When orthorhombic Ag$_{2}$PbS$_{2}$Se$_{2}$Si (Fmm2) is calculated with PET-OMAD-S (machine-learned potential), the bulk modulus is 50 GPa. When rhombohedral AlInO$_{6}$SnSr (R3) is calculated with SevenNet-l3i5 (machine-learned potential), the bulk modulus is 135 GPa. When tetragonal PdPtSi$_{4}$ (P4/mmm) is calculated with DFT-PBEsol, the bulk modulus is 152 GPa. When ZnHfO3 (R-3) is calculated with PBEsol0, the bulk modulus is 182 GPa. When tetragonal AsNSc$_{2}$ (P4/mmm) is calculated with PET-OMat-S (machine-learned potential), the bulk modulus is 108 GPa. We ran PET-OMAD-S (machine-learned potential) on triclinic CuInPbSeTe$_{3}$ (P1) and found that its bulk modulus is 29 GPa. We ran PET-MAD-S 1.6 (machine-learned potential) on orthorhombic AsCdSbSn (I2$_{1}$2$_{1}$2$_{1}$) and found that its bulk modulus is 47 GPa. We ran DFT-PBEsol on trigonal CNV$_{4}$ (P$\bar{3}$m1) and found that its bulk modulus is 244 GPa. When orthorhombic Ag$_{4}$CuRh (Pmmm) is calculated with DFT-HSE06, the bulk modulus is 107 GPa. We ran PET-OMat-S+D3(BJ) (machine-learned potential) on SrCd5Se6 (C2/m) and found that its bulk modulus is 60 GPa. We ran PET-OMat-S (machine-learned potential) on orthorhombic CaCdSe$_{4}$Zn$_{2}$ (Pmm2) (remark: doubtful: the cell is unstable against strain in DFT) and found that its bulk modulus is 45 GPa. When tetragonal AuBr$_{4}$K$_{2}$ (P4/mmm) is calculated with MACE-MPA-0 (machine-learned potential), the bulk modulus is 10 GPa.